Calculated properties

[PW6B95-D3(BJ)//ωB97X-D3(BJ)] reactant complex of the gas-phase abstraction Rh(EtCp)(chd) + CH3 → Rh(cyclo[C(CHCH3)CHCHCHCH])(chd) + CH4, doublet; chd: 1,3-cyclohexadiene (remark: not checked against measurements): ΔH(298 K) relative to separated reactants = -6.8 kJ/mol
[DFT-r2SCAN] amorphous In-Ga-Zn oxide (In:Ga:Zn = 2:1:1), O atom (bonded to 2 In and 2 Zn; 3.57 Å from the defect) at an O vacancy (charge +2; the missing O was bonded to 3 In and 1 Ga; nearest metals In at 2.2 Å, In at 2.3 Å, Ga at 2.4 Å, In at 2.5 Å and In at 3.3 Å) (remark: not checked against measurements; a learned potential made the glass; without the cell's charged background, about 0.2 eV higher per unit of positive charge; with the core hole its sign may differ): initial-state oxygen 1s core-electron binding energy minus its mean value in the film without defects = 0.34 eV, defect-induced initial-state shift in the O 1s binding energy of the same atom = 0.17 eV
[ωB97M-V/SMD//B3LYP-D4] cleavage of the Si–Si bond in the Si cluster model SiH₂(SiH₃)-SiH₃ by aqueous HF₂⁻, adduct-free direct alternative to the lowest reaction path identified, at 1 M etchant with 6 more explicit waters (remark: this method missed its lab check; rough, as a constrained structure stands in for a saddle): Δ‡G at 25 °C (greatest increase from the reactants or any preceding local minimum) = 111.5 kJ/mol
[LC-ωPBE] dangling bond on a silicon atom with two nitrogen and one oxygen nearest neighbors, in the vicinity of the Si₂N₂O/Si(001) interface, 3.4 Å into the amorphous Si2N2O from interface 2, total charge 0, reaction: Si• + HF → Si-F + H (remark: one path at one site in one model; the released atom ends up bonded, not free; an end point may not be fully relaxed; more than one step, with one saddle converged; not checked against measurements): energy of the transition state relative to the final state = 2.50 eV
[DFT-r2SCAN] amorphous In-Ga-Zn oxide (In:Ga:Zn = 3:1:1), Zn atom (bonded to 4 O; 3.63 Å from the defect) at an O vacancy holding one H (charge -1; as H on metal; the missing O was bonded to 2 In, 1 Ga and 1 Zn; nearest metals Zn at 2.0 Å, Ga at 2.1 Å, In at 2.3 Å, In at 2.5 Å and In at 3.2 Å) (remark: such values missed their lab check; a learned potential made the glass; it may ionize in a larger cell; metals trap two of the electrons, and in HSE06 such forms are almost never as stable as charge +1): ⁶⁷Zn quadrupole coupling constant (C_Q) = -29.2 MHz, quadrupolar asymmetry parameter ηQ = 0.50
[DFT-r2SCAN] amorphous In-Ga-Zn oxide (In:Ga:Zn = 3:2:1), H atom (neighbours Ga at 1.57 Å (which has 3 O), Zn at 1.95 Å (4 O); nearest O at 2.36 and 2.57 Å) at an O vacancy with one H 3.3 Å away (charge 0; as H on metal; the missing O was bonded to 1 Ga and 3 Zn; the metals nearest to the vacant site are Ga at 1.7 Å, In at 1.9 Å, Zn at 2.2 Å, Ga at 3.3 Å and In at 3.8 Å) (remark: a learned potential made the glass; this form is never the stable one in HSE06): s contribution to the local spin moment in the PAW sphere = 0.002 electrons
[DFT-r2SCAN] Ga-Zn-O in the amorphous phase (Ga:Zn at. ratio 1:5), Ga atom (bonded to 5 O at 1.85 to 2.21 Å), defect-free, melt-quenched sample 6 (remark: such values missed their lab check; a learned potential made the glass): ⁷¹Ga QCC (C_Q) = 15.2 MHz, quadrupolar asymmetry parameter ηQ = 0.80
[ωB97M-V/SMD//B3LYP-D4] aqueous cleavage of the Ge-O bond of GeF₃-OSi(OH)₃ (a cluster model of a silicate of Ge) by water, 3 additional explicit water molecules, pure water, associative mechanism (remark: this method missed its lab check): Δ‡G at 25 °C (greatest increase from the reactants or any preceding local minimum) = 50.7 kJ/mol, log10 k (Eyring, per bond, k in s⁻¹, 25 °C, pure water) = 3.9
[ωB97M-V//ωB97X-D3(BJ)] gaseous Mn(NH2)(CO)3, name: amidotricarbonylmanganese: relative electronic energy of the triplet (singlet = 0) = 0.39 eV
[r2SCAN on HSE06 geometries] sapphire (Al₂O₃), Ni interstitial (Niᵢ), q = +3, S = 1/2, approximately Ci symmetry: total spin population on the Al atoms = 0.00 electrons, total spin population on the Ni atoms = 0.79 electrons, total spin population on the O atoms = 0.21 electrons
[transition-state theory on r2SCAN+rVV10] adsorbed Mn monomer at a type-B step (triangular microfacet) on Au(111) (remark: this method missed its lab check on barriers; the adatom is metastable, as it's lower once it enters or rearranges the surface): step-edge diffusion hop rate per path along the lower side of the step at 25 °C = 9.1e+07 s⁻¹, step-edge diffusion hop rate per path along the lower side of the step at 100 °C = 6.9e+08 s⁻¹, step-edge diffusion hop rate per path along the lower side of the step at 250 °C = 6.9e+09 s⁻¹, step-edge diffusion hop rate per path along the lower side of the step at 400 °C = 2.5e+10 s⁻¹
[RPBE//r2SCAN+rVV10] bare Ir(100) following bromine adsorption, 6.8 × 10¹⁴ cm⁻² Br added, removal of one surface atom as IrBr3(g), 1.18 nm² surface cell (remark: not checked against measurements; an upper bound): energy cost of removal at the easiest site found, with any ligands abstracted from the surface = 5.22 eV
[harmonic transition-state theory on rev-vdW-DF2] decomposition of SiH₃CH₃* to SiH₂CH₃* + H* over Ni/Si-terminated NiSi(111) in the presence of coadsorbed PF₃ (2.6 nm⁻²), surface cell area 1.16 nm² (remark: this method missed its lab check on clean surfaces' barriers): log10 k_fwd (s⁻¹) at 200 °C = 6.9, log10 k_fwd (s⁻¹) at 300 °C = 7.7, log10 k_fwd (s⁻¹) at 400 °C = 8.3, log10(sr) at 300 °C, with sr the reactive sticking coefficient without blocking by the layer = -4.8
[a mean-field microkinetic model on optB88-vdW//rev-vdW-DF2 (worse than guessing on published processes)] thermal ALD of MoSi2 on Mo/Si-terminated tetragonal MoSi2(110) from Mo(N(CH3)2)4, then SiH4, then H2, doses: 10 Pa for 2 s then 100 Pa for 10 s then 100 Pa for 10 s, with 5 s purges (remark: this model missed its lab check; growth from the precursor alone may be false; the model has no sink for the precursor's carbon, so any that stays limits growth; self-limited growth, with solid SiC favoured; the precursor alone deposits more if its residues can form a compound; growth that counts as self-limited may still rise with the dose): net GPC (Mo, 300 °C) = 13 atoms/nm², net GPC (Si, 300 °C) = 27 atoms/nm²
[PBE0-D3(BJ)/SMD//B3LYP-D4 with 12 explicit outer waters] [Co(C₂H₃N₃)₂(H₂O)₄]²⁺(aq) ⇌ [Co(C₂H₂N₃)(C₂H₃N₃)(H₂O)₄]⁺(aq) + H⁺(aq), ligand, in any protonation state: 1,2,4-triazole (remark: the same calculation in ωB97M-V/SMD missed its lab check; the method's mean absolute error on like measurements is 2.2 log units): acid dissociation constant (pKa) at 25 °C = 6.6
[DFT-r2SCAN] Zn₂SnO₄ (P4₁22), W interstitial (Wᵢ) (remark: the guest may have taken a host atom's site; this charge state isn't settled): shortest W–O separation, defect charge +6 = 1.83 Å, shortest W–O separation, defect charge +5 = 1.90 Å, shortest W–O separation, defect charge +4 = 1.96 Å